compound; symmetry; case; theory; remark; Seebeck coefficient at 300 K (doping 1e+21 per cm³) [μV/K]
C₄H₁₀CaN₂O₁₀; C2/c, No. 15; negative charge carriers (e⁻); HSE06 + spin-orbit coupling; The electrons are so heavy that they may hop rather than move in bands, which the calculation assumes; -111